Calculated properties

r²SCAN on r²SCAN+rVV10 geometries predicts that the reaction Hf-N + H2O → Hf-OH + H-N of one molecule with one Hf-N bond in a-Hf2Si2O5N2 (at one 2.08 Å bond picked for a low transition state and for a low product, with the attacked Hf bonded to 3 N and 2 O, and the leaving N to 1 Si and 2 Hf at angles of 97° and 117° to the bond) (remark: not checked against measurements; a learned potential made the glass; other bonds change too; the search is unsure in glasses with a metal) has an energy of the unreacted molecule adjacent to the bond vs. the isolated molecule and guest-free glass of -0.59 eV.

r²SCAN on r²SCAN+rVV10 geometries predicts that the reaction Si-N + H2 → Si-H + H-N of one molecule with one Si-N bond in hydrogenated amorphous silicon nitride (SiN:H) with 20% H (modelled as Si44N62H26) (at one 1.78 Å bond picked for a low product, with the attacked Si bonded to 4 N, and the leaving N to 3 Si at angles of 124° and 124° to the bond) (remark: not checked against measurements; the glass is a bond-switching model) has an energy of the unreacted molecule adjacent to the bond vs. the isolated molecule and guest-free glass of 0.17 eV.

PBE0-D3(BJ) on r²SCAN+rVV10 geometries gives the reaction Si-C + HBr → Si-Br + H-C of one molecule with one Si-C bond in amorphous SiCN:H with a hydrogen content of 39 at.% (simulation cell Si36N22C28H54) (at one 1.92 Å bond picked for a low transition state, with the attacked Si bonded to 2 N and 2 C, and the leaving C to 1 H and 3 Si at angles of 93°, 102° and 146° to the bond) (remark: not checked against measurements; the glass is a bond-switching model) an energy of the unreacted molecule adjacent to the bond vs. the isolated molecule and guest-free glass of -0.55 eV.

rev-vdW-DF2 on r²SCAN+rVV10 geometries gives the reaction Si-O + H2O → Si-OH + H-O of one molecule with one Si-O bond in OSG network (SiCOH) of composition Si22C22O33H66 with as many CH3 groups as silicon atoms (at one 1.63 Å bond picked as typical, with the attacked Si bonded to 3 O and 1 C, and the leaving O to 2 Si at an angle of 148° to the bond) (remark: not checked against measurements; the glass is a bond-switching model) an energy of the unreacted molecule adjacent to the bond vs. the isolated molecule and guest-free glass of -0.19 eV.

PBE0-D3(BJ) on r²SCAN+rVV10 geometries predicts that the reaction Al-O + CH3OH → Al-OCH3 + H-O of one molecule with one Al-O bond in amorphous Al2O3 (at one 1.91 Å bond picked as typical, with the attacked Al bonded to 5 O, and the leaving O to 4 Al at angles of 91°, 92° and 156° to the bond) (remark: not checked against measurements; a learned potential made the glass; other bonds change too; the search is unsure in glasses with a metal; includes a lasting rearrangement of the glass) has an energy of the unreacted molecule adjacent to the bond vs. the isolated molecule and guest-free glass of 2.55 eV.

r²SCAN on r²SCAN+rVV10 geometries predicts that the reaction Si-F + H2 → Si-H + HF of one molecule with one Si-F bond in Si36F8O68 model of FSG (SiOF) containing 7 atom % F (at one 1.58 Å bond picked as typical, with the attacked Si bonded to F at 1.58, O at 1.60, O at 1.61 and O at 1.61 Å, and the leaving F to 1 Si) (remark: not checked against measurements; the glass is a bond-switching model) has an energy of the unreacted molecule adjacent to the bond vs. the isolated molecule and guest-free glass of -0.02 eV.

rev-vdW-DF2 on r²SCAN+rVV10 geometries gives the reaction Si-O + H2O → Si-OH + H-O of one molecule with one Si-O bond in a-CaMgSi2O6 (at one 1.91 Å bond picked for a low product, with the attacked Si bonded to 5 O, and the leaving O to 2 Si and 1 Mg at angles of 93° and 138° to the bond) (remark: not checked against measurements; a learned potential made the glass; other bonds change too; the search is unsure in glasses with a metal) an energy of the unreacted molecule adjacent to the bond vs. the isolated molecule and guest-free glass of -0.44 eV.

r²SCAN on r²SCAN+rVV10 geometries predicts that the reaction Si-N + H2 → Si-H + H-N of one molecule with one Si-N bond in SiOCN glass (H atomic fraction 11%, model stoichiometry Si40O40N18C10H14) (at one 1.77 Å bond picked as typical, with the attacked Si bonded to 1 O, 2 N and 1 C, and the leaving N to 3 Si at angles of 107° and 122° to the bond) (remark: not checked against measurements; the glass is a bond-switching model) has an energy of the unreacted molecule adjacent to the bond vs. the isolated molecule and guest-free glass of 1.45 eV.

PBE0-D3(BJ) on r²SCAN+rVV10 geometries predicts that the reaction Si-C + HF → Si-F + H-C of one molecule with one Si-C bond in H-free amorphous silicon oxycarbide with 9 at.% C (Si42C10O64 model) (at one 1.98 Å bond picked for a low product, with the attacked Si bonded to 3 O and 1 C, and the leaving C to 4 Si at angles of 108°, 108° and 120° to the bond) (remark: not checked against measurements; the glass is a bond-switching model) has an energy of the unreacted molecule adjacent to the bond vs. the isolated molecule and guest-free glass of -0.52 eV.

PBE0-D3(BJ) on r²SCAN+rVV10 geometries gives the reaction Si-O + HBr → Si-Br + H-O of one molecule with one Si-O bond in porous methylated silica glass (SiCOH) containing two CH3 groups per three Si (modeled by Si27C18O45H54) (at one 1.64 Å bond picked for a low transition state, with the attacked Si bonded to 3 O and 1 C, and the leaving O to 2 Si at an angle of 133° to the bond) (remark: not checked against measurements; the glass is a bond-switching model) an energy of the unreacted molecule adjacent to the bond vs. the isolated molecule and guest-free glass of -0.43 eV.

r²SCAN on r²SCAN+rVV10 geometries gives the reaction B-C + H2O → B-OH + H-C of one molecule with one B-C bond in SiBCN glass (H atomic fraction 8%, model stoichiometry Si28B24N54C8H10) (at one 1.61 Å bond picked as typical, with the attacked B bonded to 2 N and 1 C, and the leaving C to 1 B and 3 Si at angles of 102°, 110° and 132° to the bond) (remark: not checked against measurements; the glass is a bond-switching model; this glass's gap and easiest reactions may be those of defects) an energy of the unreacted molecule adjacent to the bond vs. the isolated molecule and guest-free glass of -0.48 eV.

r²SCAN on r²SCAN+rVV10 geometries predicts that the reaction Se-Se + HF → Se-F + H-Se of one molecule with one Se-Se bond in a-GeSe2 (at one 2.31 Å bond picked as typical, with the attacked Se bonded to 1 Se and 1 Ge, and the leaving Se to 1 Se and 1 Ge at an angle of 100° to the bond) (remark: not checked against measurements; a learned potential made the glass) has an energy of the unreacted molecule adjacent to the bond vs. the isolated molecule and guest-free glass of -0.30 eV.